Crystal  Symmetry  System  Theory  Total spin moment per cell [Bohr magnetons]  Largest on-site spin moment [Bohr magnetons]
post-perovskite magnesium metasilicate  -  Cr at the Si position, 8.33% Cr  r²SCAN+rVV10  2  1.818
delafossite ScCuO2  R-3m  Hf substituting for Cu, 1 in 7  MS-PBEl  0.999  0.373
Sr2HfPtO6  C2/m  Bi substituting for Hf, 1 in 4  rev-vdW-DF2  0.919  0.085
double perovskite Ba2ScSbO6  -  P at the O position, 1 in 24  LDA  1  0.300